Simulation summary

Bi2ZnBa2 in No. 72 by MN12-SX -> calculated E_gap 0.68 eV
C3H12AlN in No. 160 by r2SCAN+D3(BJ) (remark: doubtful) -> harmonic mean of the directional hole effective masses 3.376 m₀
FeCoNi3 in R3m, at 16 GPa by BEEF-vdW -> density of states N(E) averaged over approximately EF ± 0.2 eV 0.978 states/eV per atom, spin polarization near EF -65.59 %, maximum atom-resolved spin moment 2.419 μB
MnLiTl2H6 in No. 164 by PET-OMat-S (machine-learned potential) (remark: doubtful: it relaxed to a cell whose proportions differ from the given one's by over 8%) -> elastic stiffness constant C44 4.12 GPa, Hill-averaged Poisson ratio 0.300, polycrystalline longitudinal sound velocity 2.132 km s⁻¹, polycrystalline transverse sound velocity 1.139 km s⁻¹, Debye temperature from elastic constants 158.5 K